DFT results

Sn2Zn2GeO8 in C2, monoclinic; GGA-PBEsol (remark: doubtful: the cell and its end members may not have kept one structure); mixing energy relative to Zn2Ge3O8 and Zn2Sn3O8 in the C2/m structure 14.86 meV per atom
SnZn2Ge2O8 in C2/m, monoclinic; N12-SX (remark: doubtful: it includes the strain energy of another functional's geometry); mixing energy relative to Zn2Ge3O8 and Zn2Sn3O8 in the C2/m structure 30.23 meV per atom